DFT results

KCaSiO3(OH) [P21], gap: HSE06, wavelength: 589, thickness: 500
functional: r²SCAN with spin-orbit coupling, by independent particles and with the shift to HSE06's gap, at 589 nm
refractive index at 589 nm including spin-orbit coupling (for photon energies below the direct gap): 1.63
birefringence at 589 nm (if below the direct band gap, with SOC): 0.017

zavaritskite (BiOF) [P4/nmm], gap: HSE06, wavelength: 589, thickness: 500
functional: r²SCAN with spin-orbit coupling, by independent particles and with the shift to HSE06's gap, at 589 nm
refractive index at 589 nm including spin-orbit coupling (for photon energies below the direct gap): 2.24
birefringence at 589 nm (if below the direct band gap, with SOC): 0.135